First-principles data

| crystal | symmetry | case | method | Bader charge of the K atom in charge state +1 [e] |
|---|---|---|---|---|
| MgZn7Se8 | F-43m | interstitial K, an ordered alloy | r2SCAN | 0.67 |